cubic Y2O3, Bi_{Y}, charge -3, spin 1/2, on the Y site with 6 O at a mean 2.28 Å, about C1 symmetry, nucleus: O with 3 Y at 2.20 to 2.26 Å and 1 Bi at 2.36 Å, 2.36 Å from the atom with the most spin
functional: HSE
remark: this charge is never the stable one
principal component of A(¹⁷O) with the smallest absolute value: -7.74 MHz
¹⁷O principal hyperfine coupling constant (middle by magnitude): -9.41 MHz
principal component of A(¹⁷O) with the largest absolute value: -31.9 MHz
core correction A_1c to the ¹⁷O Fermi-contact hyperfine coupling: 5.61 MHz

C_Hf near the a-HfO2/a-InGaZn4O7 interface, at a depth of 1.2 Å in amorphous HfO2 from interface 1, 5-fold coordinated by O
functional: HSE
remark: one site in one model; includes a wider rearrangement of the stack; involves a charge at which the stack's own anions bond to each other; this method missed its lab check
(+2/0) charge transition level above the VBM of amorphous InGaZn4O7: 1.62 eV
depth of the (+2/0) defect level below the conduction band edge of amorphous InGaZn4O7: 0.85 eV
(+2/0) charge transition level above the VBM of amorphous HfO2: 1.36 eV
depth of the (+2/0) defect level below the conduction band edge of amorphous HfO2: 4.19 eV

an intermediate of the gas-phase protolysis Pt(acac)2 + (CH3)3CNH2 → Pt((CH3)3CNH)(acac) + Hacac, singlet, whose only reacting bonds are the old H-N and the new Pt-N, off the path; Hacac: acetylacetone (enol), acac: acetylacetonate
functional: ωB97X-D3(BJ)
entropy change from the isolated reactants at 298 K and 1 bar: -165.8 J/(mol K)
sum of Hirshfeld charges on the atoms of the first reactant: -0.20 e

rutile TiO2, Au_{Ti}, total magnetic moment 1 μB for q = -2 and 0 μB for q = -3, metastable configuration at q = -2
functional: DD-r²SCAN
remark: depends on the cell's size; a lower state was found
(2−/3−) triple acceptor level above the valence band: 2.56 eV
(2−/3−) triple acceptor level below the conduction band: 0.91 eV

reaction Zn(C2H5)(acac)* → Zn(acac)* + C2H5* on Co(0001), acac: acetylacetonate
functional: optB88-vdW//rev-vdW-DF2
remark: the same calculation in rev-vdW-DF2 missed its lab check
apparent activation energy relative to the gas-phase reactant: -1.51 eV

amorphous HfO2 on amorphous Al2O3, O atom (bonded to 4 Hf at 2.02 to 2.80 Å; 6.0 Å from the defect's centre; 5.5 Å into the amorphous HfO2 from the interface) at an O vacancy (charge -2; 0.5 Å into the amorphous HfO2 from the interface) in a stack
functional: r²SCAN ΔSCF on HSE06 geometries
remark: atoms' shifts narrowly missed their lab check; one small model of the interface; includes a wider rearrangement of the stack
O 1s core-level shift relative to the same atom in the defect-free structure: -0.50 eV

amorphous phase of In-Ga-Zn-O with 3:1:2 cation stoichiometry, O atom (bonded to 2 In and 1 Zn; to 2 In and 2 Zn without the defect; 2.79 Å from the defect) at an O vacancy with one H 4.0 Å away (charge -1; as H on metal; the missing O was bonded to 2 In and 2 Zn; the metals nearest to the vacant site are In at 1.3 Å, In at 1.7 Å, In at 2.8 Å, Zn at 3.8 Å and Ga at 3.8 Å)
functional: LAK on r²SCAN geometries
remark: such values missed their lab check; a learned potential made the glass; metals trap two of the electrons, and in HSE06 such forms are almost never as stable as charge +1
electric quadrupole coupling constant C_Q of the O-17 nucleus: 4.78 MHz

amorphous ternary oxide containing indium and zinc in a mole ratio of 1 to 1, O atom (of a hydroxyl; neighbours In at 2.13 Å (which has 6 O), In at 2.24 Å (6 O); H at 0.975 Å; 0.98 Å from the defect) at interstitial H (charge +1; as a hydroxyl; nearest metals In at 2.6 Å, In at 2.6 Å, In at 2.8 Å, Zn at 2.9 Å and Zn at 3.1 Å)
functional: r²SCAN
remark: such values missed their lab check; a learned potential made the glass
electric quadrupole coupling constant C_Q of the O-17 nucleus: -5.81 MHz
η_Q: 0.65

interstitial H in amorphous Sn-Zn-O with an Sn/Zn atomic ratio of 1/1
functional: HISS
remark: a learned potential made the glass; leaves out levels buried in the valence band
standard deviation among sites of the filled Kohn-Sham level of hydrogen, charge state -1: 0.23 eV

beta-Ga2O3 [C2/m], Ca_{Ga}–v_{Ga} center, Ga sites: CN = 4 to O, d_avg = 1.84 Å, and CN = 6 to O, d_avg = 2.00 Å, M = 0 μB (q = -2), 1 μB (q = -3), metastable at q = -2
functional: DD-r²SCAN
remark: one charge is never the lowest (negative U); may be a broken-symmetry spin state; the pair isn't bound at some charges; an unsure charge correction; the host also self-traps holes; from an extrapolated curve; such barriers missed their lab check, and real ones can be far lower
ΔE_b for hole capture, q = -3 (classical, from potential energy curves along the configuration coordinate): 0.30 eV

antipolar o-Hf0.75Zr0.25O2 (Pbca) with 12.5% Y cation substitution compensated by 3.12% vacancies on the O sublattice, fully relaxed, single Hf21Zr7Y4O62 SQS
functional: LDA
remark: not checked against measurements
energy above the polar orthorhombic phase (Pca2_1): -1.2 meV per formula unit

monoclinic ZrO2 [P21/c], N on O's site next to Ti on Zr's site, charge 0, spin 1/2, on the O site with 3 Zr at a mean 2.09 Å, about C1 symmetry, nucleus: Zr with 6 O at 2.03 to 2.28 Å and 1 N at 2.24 Å, 2.24 Å from the atom with the most spin
functional: DD-PBE0 on HSE06 geometries
remark: hardly checked against measurements for such a metal; this charge is never the stable one; the isotropic part is numerically unsure by about 3 MHz; the isotropic part lacks core polarization
⁹¹Zr isotropic hyperfine coupling constant: 7.82 MHz

isolated Cr adatom at the B-type step (triangular microfacet) on Ag(111)
functional: r²SCAN+rVV10
minimum Ag distance at the step's foot: 2.73 angstrom
Bader charge at the step's foot: 0.55 e
size of the Hirshfeld local spin moment at the step foot: 4.58 μ_B

C_Si defect near the SiO2/4H-SiC interface, polar-face model 3, Si-face 4H-SiC (0001) with SiO2, interface 1, site 0.8 Å inside the 4H-SiC bonded to 3 C atoms and 1 O atoms
functional: HISS
remark: one site in one model; a metastable level in HSE06; the same calculation in HSE06 missed its lab check
Fermi level above the 4H-SiC VBM at which charge states +1 and 0 have equal formation energy: 0.29 eV

rutile GeO2 [P42/mnm], N on O's site next to a vacancy of O, charge 0, spin 1/2, about C2v symmetry, nucleus: O with 3 Ge at 1.88 to 1.92 Å, 3.52 Å from the atom with the most spin, mean of 2 alike
functional: PBEsol on HSE06 geometries
remark: this charge is never the stable one
Fermi contact hyperfine coupling a_iso of ¹⁷O: -30.7 MHz
anisotropic ¹⁷O hyperfine coupling constant b (A∥ = a + 2b): -2.30 MHz
electric quadrupole interaction constant eQV_zz/h of O-17: 8.36 MHz
Voronoi spin population of the atom: 0.020 electrons

an O vacancy with added NH near the interface of amorphous HfO2 on amorphous In2O3, 2.4 Å into the amorphous In2O3 from interface 1
functional: TASK
remark: one site in one model; the glass itself may hold the carrier; the passivant doesn't stay bonded at the defect; the defect moves or rebonds away from this site; includes a wider rearrangement of the stack; the same calculation in HSE06 missed its lab check
(+6/+5) charge transition level above the VBM of amorphous In2O3: 0.39 eV
(+5/+3) charge transition level above the VBM of amorphous In2O3: 0.64 eV

amorphous phase of In-Ga-Zn-O with 1:3:6 cation stoichiometry, Ga atom (neighbours O at 1.83, 1.85, 1.87 and 1.97 Å; nearest metal In at 3.00 Å; 5.9 Å from the defect) at an O vacancy holding one H (charge 0; as H on metal; the missing O was bonded to 4 Zn; nearest metals Zn at 1.8 Å, Zn at 2.2 Å, Zn at 2.8 Å, Zn at 2.9 Å and In at 3.4 Å)
functional: LAK on r²SCAN geometries
remark: a learned potential made the glass; it may ionize in a larger cell; this form is never the stable one in HSE06
integrated s spin density within the atom's PAW sphere: 0.004 electrons
on-site p spin magnetisation within the PAW radius: 0.003 electrons
d-orbital spin population in the atom's PAW sphere: 0.001 electrons

(2H)_O in low-density a-InGaZnO4 (density 4.75 g/cm³), averaged across sites
functional: r²SCAN
remark: a learned potential made the glass; not checked against measurements; the RPA puts such levels lower in energy
(2+/0) transition level below the conduction band: -0.29 eV

Si-doped Σ7 (321)[-111] symmetric tilt grain boundary in bcc W, Γ = 1/0.94 atoms/nm²
functional: RPBE
remark: only its sign in r2SCAN was checked against measurements
ΔW_sep per solute atom (Rice-Wang), solute at the most stable site of either fracture surface, negative for embrittlement: -0.90 eV

amorphous phase of In-Ga-Zn-O with 1:1:2 cation stoichiometry, O atom (bonded to 1 In, 1 Ga and 1 Zn; to 1 In, 1 Ga and 2 Zn without the defect; 3.46 Å from the defect) at an O vacancy (charge +2; the missing O was bonded to 1 In and 2 Ga; nearest metals Ga at 1.8 Å, In at 2.4 Å, Ga at 2.7 Å, Ga at 3.2 Å and In at 3.6 Å)
functional: r²SCAN
remark: such values missed their lab check; a learned potential made the glass
electric quadrupole coupling constant C_Q of the O-17 nucleus: 5.41 MHz
η_Q: 0.27

protonolysis reaction Ti(CH3O)2F2(g) + CH3OH(g) → Ti(CH3O)3F(g) + HF(g)
functional: CCSD(T)//ωB97X-D3(BJ)
remark: the same calculation in ωB97M-V missed its lab check on transition metals' reaction enthalpies
ΔH_rxn at 298 K: 29.1 kJ mol⁻¹

CH3CH(CH3)OH* → CH3CH(CH3)O* + H* on Mo(110) precovered with 2.9 (CH3)3CN/nm², cell cross-section 1.75 nm^2
functional: harmonic transition-state theory on r²SCAN+rVV10//rev-vdW-DF2
remark: the same calculation in rev-vdW-DF2 missed its lab check on clean surfaces' barriers; may be too fast, as any rise to the separated fragments isn't counted
log10 of the rate constant of the forward reaction in s⁻¹ at 200 °C: 12.0
log10 of the rate constant of the forward reaction in s⁻¹ at 300 °C: 12.1
log10 of the rate constant of the forward reaction in s⁻¹ at 400 °C: 12.1

bare Cu(100) surface, ordered monolayer of the carboxylic acid C12H25NO2 (R-COOH → RCOO* + ½ H2, R = 11-aminoundecyl), packing density 3.94 molecules/nm², 1 per supercell
functional: optB88-vdW on rev-vdW-DF2 geometries
remark: not checked against measurements; noisy by about 0.05 eV
WF of the uncoated surface: 4.84 eV

reactant complex of the gas-phase addition WO2Cl2 + SiH3N(CH3)2 → WO(N(CH3)2)(SiH3O)Cl2, S = 0
functional: ωB97X-D3(BJ)
entropy change from the isolated reactants at 298 K and 1 bar: -198.1 J/(mol K)
sum of Hirshfeld charges on the atoms of the first reactant: -0.25 e